{"formula": "Zn2SiO4-V", "sg": "Imma", "xc": "r2SCAN+SOC", "magnitude of the valence-band spin splitting [meV]": 0.00, "valence-band spin-splitting strength α_v [eV Å]": 0.00, "energy separation of the spin-split conduction bands [meV]": 0.00, "conduction-band spin-splitting coefficient α [eV Å]": 0.00}
{"formula": "CsK2Ag3P2", "sg": "R-3m", "xc": "r2SCAN+SOC", "magnitude of the valence-band spin splitting [meV]": 0.00, "valence-band spin-splitting strength α_v [eV Å]": 0.00, "energy separation of the spin-split conduction bands [meV]": 0.00, "conduction-band spin-splitting coefficient α [eV Å]": 0.00}
{"formula": "RbK4Br5", "sg": "I4/mmm", "xc": "r2SCAN+SOC", "magnitude of the valence-band spin splitting [meV]": 0.00, "valence-band spin-splitting strength α_v [eV Å]": 0.00, "energy separation of the spin-split conduction bands [meV]": 0.00, "conduction-band spin-splitting coefficient α [eV Å]": 0.00}
{"formula": "RuOsSb4", "sg": "P2/m", "xc": "r2SCAN+SOC", "magnitude of the valence-band spin splitting [meV]": 0.00, "valence-band spin-splitting strength α_v [eV Å]": 0.00, "energy separation of the spin-split conduction bands [meV]": 0.00, "conduction-band spin-splitting coefficient α [eV Å]": 0.00}
{"formula": "AuAlAt4", "sg": "I-4", "xc": "r2SCAN+SOC", "magnitude of the valence-band spin splitting [meV]": 2, "valence-band spin-splitting strength α_v [eV Å]": 0.10, "energy separation of the spin-split conduction bands [meV]": 12, "conduction-band spin-splitting coefficient α [eV Å]": 0.58}
{"formula": "SiO2 (silica)", "sg": "Cmcm", "xc": "r2SCAN+SOC", "magnitude of the valence-band spin splitting [meV]": 0.00, "valence-band spin-splitting strength α_v [eV Å]": 0.00, "energy separation of the spin-split conduction bands [meV]": 0.00, "conduction-band spin-splitting coefficient α [eV Å]": 0.00}
{"formula": "BeCN2", "sg": "I-4m2", "xc": "r2SCAN+SOC", "magnitude of the valence-band spin splitting [meV]": 0.00, "energy separation of the spin-split conduction bands [meV]": 0.00}
{"formula": "CsKCl2F2", "sg": "I4mm", "xc": "r2SCAN+SOC", "magnitude of the valence-band spin splitting [meV]": 0.00, "energy separation of the spin-split conduction bands [meV]": 0.00}